AcBr3 (P63/m), temperature: 300 by Boltzmann equation in PET-MAD (on a structure that the potential relaxed and DFT didn't) => phonon MFP at 50% of cumulative κL at 300 K from the Boltzmann transport equation with an MLIP 15.4 nm
AlPO4 (Cmcm), temperature: 300 by Boltzmann equation in PET-MAD (on a structure that the potential relaxed and DFT didn't) => phonon MFP at 50% of cumulative κL at 300 K from the Boltzmann transport equation with an MLIP 31.7 nm